trigonal LuY2LaO6 (#156)
functional: vdW-DF
theoretical widest gap near the Fermi level: 4.068 eV
theoretical gap between filled and empty levels: 4.068 eV

trigonal AlInPAs (#156)
functional: RPBE
theoretical widest gap near the Fermi level: 0.906 eV
theoretical gap between filled and empty levels: 0.906 eV

trigonal ZnMg3O4 (#156), point defect Ga_Zn, 1/4 substitution
functional: r2SCAN
theoretical widest gap near the Fermi level: 2.741 eV
theoretical gap between filled and empty levels: 0.000 eV

cubic germanium(IV) nitride (#220), point defect C_N, 1/16 substitution
functional: PBE0@PBE
theoretical widest gap near the Fermi level: 2.893 eV
theoretical gap between filled and empty levels: 2.893 eV
net spin moment of the cell: 1 μB
largest spin moment on one atom: 0.237 μB